Calculated properties

With PBE+U, we obtain for a substitutional magnesium impurity at the copper site (Mg(Cu)) in Cu2InAlO4 [P-3m1, No. 164] (on 1 of 8 sublattice sites) (remark: doubtful) a net spin moment of the cell of 0.000 μB and a largest spin moment on one atom of 0.000 μB. With GGA-PBEsol, we obtain for a substitutional gallium impurity at the silicon site (Ga(Si)) in YScSi2O7 [C2, No. 5] (on 1 of 6 sublattice sites) a net spin moment of the cell of 0.997 μB and a largest spin moment on one atom of 0.300 μB. With DFT-LDA, we obtain for Br substituting for Te (next to 6 Ge) in Sc2Ge2Te5 [P-3m1] (1 in 20) (remark: doubtful) a net spin moment of the cell of 0.000 μB and a largest spin moment on one atom of 0.000 μB. Calculations on Sc substituting for Zr in cubic BaZrO3 [Pm-3m] (1 in 8) with optB88-vdW (remark: doubtful) yield a net spin moment of the cell of 0.011 μB and a largest spin moment on one atom of 0.001 μB. With GGA-PBEsol, we obtain for Cd substituting for Ga in zinc-blende GaSb [F-43m] (25% Cd) (remark: doubtful) a net spin moment of the cell of 0.340 μB and a largest spin moment on one atom of 0.033 μB. Calculations on H substituting for O in α-quartz GeO2 [P3121] (1 in 18) with GGA-PBE yield a net spin moment of the cell of 1 μB and a largest spin moment on one atom of 0.163 μB. With GGA-PBE, we obtain for a neutral N vacancy (next to 1 Al and 5 Sc) in Sc3AlN4 [I4/mmm] (32-atom cell) (remark: doubtful) a net spin moment of the cell of 0.122 μB and a largest spin moment on one atom of 0.009 μB. Calculations on a substitutional chromium impurity at the manganese site (Cr(Mn)) in H4MnO2Cl2 [C2/m, No. 12] (on 1 of 4 sublattice sites) with PBEsol+U (remark: not the ground state) yield a net spin moment of the cell of 19 μB and a largest spin moment on one atom of 4.612 μB. With GGA-PBEsol, we obtain for Ba substituting for Cs in CsRbNaScF6 [F-43m] (1 in 4) (remark: doubtful: the k-mesh, or the interpolation on it, may be too coarse) a net spin moment of the cell of 0.926 μB and a largest spin moment on one atom of 0.177 μB. Calculations on K substituting for Ba in Ba2H3NO6 [P-62m] (1 in 4) with GGA-PBEsol yield a net spin moment of the cell of 0.999 μB and a largest spin moment on one atom of 0.124 μB. Calculations on a substitutional aluminum impurity at the carbon site (Al(C)) in SiC2N4 [Pn-3m, No. 224] (on 1 of 8 sublattice sites) with GGA-PBE (remark: doubtful: the moment doesn't fit the electron count, so bands are partly filled on this k-mesh) yield a net spin moment of the cell of 0.900 μB and a largest spin moment on one atom of 0.192 μB. With HSE06 hybrid DFT, we obtain for a substitutional hafnium impurity at the indium site (Hf(In)) (site 1 of 2) in InAlSb2 [Cm, No. 8] (12.5% Hf-doped) (remark: doubtful: the k-mesh, or the interpolation on it, may be too coarse) a net spin moment of the cell of 1 μB and a largest spin moment on one atom of 0.524 μB. With GGA-PBE, we obtain for a neutral zinc vacancy (V(Zn)) (site 1 of 2) in MgZn2O3 [P6_3mc, No. 186] (periodic cell with 36 atoms) (remark: doubtful: the moment doesn't fit the electron count, so bands are partly filled on this k-mesh) a net spin moment of the cell of 1.867 μB and a largest spin moment on one atom of 0.233 μB. Calculations on Te substituting for Br in KBr [R-3m] (under -2.4% of biaxial strain in the (111) plane, 1 in 16) with TPSS yield a net spin moment of the cell of 1 μB and a largest spin moment on one atom of 0.421 μB. Calculations on P substituting for Ge (next to 4 Si) in Si3Ge2Sn [P3m1] (under +1% of biaxial strain in the (0001) plane (on the ordered crystal's own axes), 1 in 8) with GGA-PBEsol (remark: doubtful: the moment doesn't fit the electron count, so bands are partly filled on this k-mesh) yield a net spin moment of the cell of 0.511 μB and a largest spin moment on one atom of 0.023 μB. With GGA-PBE, we obtain for a neutral cadmium vacancy (V(Cd)) in zinc-blende CdSe [F-43m, No. 216] (periodic cell with 32 atoms) (remark: doubtful) a net spin moment of the cell of 0.210 μB and a largest spin moment on one atom of 0.020 μB. Calculations on a neutral interstitial hydrogen atom (H(i)) in A-type Y2O3 [P-3m1, No. 164] (periodic cell with 30 atoms) with r2SCAN meta-GGA yield a net spin moment of the cell of 1 μB and a largest spin moment on one atom of 0.201 μB. Calculations on a neutral fluorine vacancy (V(F)) in elpasolite K2NaAlF6 (periodic cell with 40 atoms) with PBE+D3 yield a net spin moment of the cell of 1 μB and a largest spin moment on one atom of 0.106 μB. Calculations on neutral interstitial nitrogen (N(i)) in InGa2N3 [I-4m2, No. 119] (30-atom supercell, +2% in-plane biaxial strain, (001)-oriented in the ordered crystal's frame) with DFT-LDA yield a net spin moment of the cell of 0.926 μB and a largest spin moment on one atom of 0.370 μB. With PBE+D3(BJ), we obtain for a substitutional antimony impurity at the sulfur site (Sb(S)) (site 5 of 6) in WMoS3Se [Cm, No. 8] (8.33% Sb-doped) (remark: doubtful: the moment doesn't fit the electron count, so bands are partly filled on this k-mesh) a net spin moment of the cell of 0.696 μB and a largest spin moment on one atom of 0.109 μB. Calculations on a neutral interstitial lithium atom (Li(i)) in PbSiC2 [P3m1, No. 156] (periodic cell with 36 atoms) with PBE+D3 (remark: doubtful) yield a net spin moment of the cell of 0.000 μB and a largest spin moment on one atom of 0.000 μB. With GGA-PBEsol, we obtain for a neutral interstitial hydrogen atom (H(i)) in Pb2MoWO8 [I-4, No. 82] (periodic cell with 24 atoms) a net spin moment of the cell of 1 μB. Calculations on a neutral interstitial hydrogen atom (H(i)) in K2RhF6 [P-3m1, No. 164] (periodic cell with 27 atoms) with HSE06 hybrid DFT yield a net spin moment of the cell of 2 μB and a largest spin moment on one atom of 0.624 μB. Calculations on a neutral Ga vacancy in ScGaN2 [R-3m] (28-atom cell) with GGA-PBEsol (remark: doubtful) yield a net spin moment of the cell of 0.436 μB and a largest spin moment on one atom of 0.041 μB.